According to PBEsol, ilmenite-type zinc metastannate (R3̄) has a ΔE relative to R32 of -5.11 meV/atom.